According to DFT-PBE, a (100)-oriented surface of tetragonal CoNi2Si6 (I4/mmm, tetragonal) (7.6 Å thin film) has a density of states within about 0.2 eV of the Fermi level of 0.266 states/eV per atom. At the PET-MAD-S 1.6 (machine-learned potential) level, a (111)-oriented surface of fcc iridium (Fm-3m, cubic) (4.5 Å thin film) shows a surface energy of 2.48 J/m². At the DFT-PBE level, a (010)-oriented surface of orthorhombic ordered Ta0.6Nb0.4C (Immm, orthorhombic) (6.7 Å thin film) shows a calculated band gap of 0.00 eV. At the HSEsol level, an ultrathin sheet of rhombohedral GeCr2SiTe6 (R3, rhombohedral) (2-layer stack) shows a calculated band gap of 1.01 eV. According to HSE06@PBE, AgSO3F (C2/m) has a calculated smallest direct gap of 4.629 eV. According to DFT-PBE, orthorhombic Fe2Co3Ni3 (Fmmm, orthorhombic) has a density of states within about 0.4 eV of the Fermi level of 0.884 states/eV per atom, a spin polarisation near the Fermi level of -45.43 % and a largest spin moment on one atom of 2.657 μB. According to DFT-PBE, a (110)-oriented surface of tetragonal TiTaNbC3 (I4mm, tetragonal) (4.4 Å thin film) has a work function of 3.43 eV. According to PET-MAD-S 1.6 (machine-learned potential), In2Ga6As6BiP (Imm2) has a formation energy of -0.34 eV per atom. According to AM05, rock salt zirconium(IV) carbide (Fm-3m, cubic) has a density of states within about 0.4 eV of the Fermi level of 0.160 states/eV per atom. At the DFT-PBE level, a (010)-oriented surface of monoclinic ordered In0.5Ga0.5As (Cm, monoclinic) (10.4 Å thin film) shows an ionization energy of 4.82 eV. At the DFT-PBEsol level, a neutral Na-on-Li antisite in NaLiNb2O6 (R3) (40-atom cell) shows a calculated widest gap near the Fermi level of 3.920 eV and a calculated gap between filled and empty levels of 3.920 eV. At the PET-MAD-S 1.6 (machine-learned potential) level, In2AlGaP4 (Cm) shows a volume of 22.9 Å³ per atom. At the DFT-PBEsol level, the point defect Al_Zn (site 3 of 4) in orthorhombic ordered Mg0.125Zn0.875O (Amm2, orthorhombic) (1 out of 14) shows a lattice constant a of 3.223 Å, a lattice constant b of 12.87 Å, a lattice constant c of 9.084 Å, a mean distance from the doped site to its 4 nearest neighbours of 1.803 Å and a change in volume per atom of -0.056 %. According to DFT-PBE, a (100)-oriented surface of tetragonal LiTiO2 (I41/amd, tetragonal) (10.2 Å thin film) has a work function of 2.16 eV. At the DFT-PBEsol level, a (110)-oriented surface of CsCl-type caesium iodide (Pm-3m, cubic) (6.4 Å thin film) shows a mean distance to the nearest neighbour of 3.824 Å, a distance between the film's outermost nuclei of 3.185 Å and a shortest distance between two atoms of 3.824 Å. At the SCAN level, K2PbPCl (Cmmm) (remark: doubtful: it includes the strain energy of another functional's geometry) shows a formation energy of -0.78 eV per atom.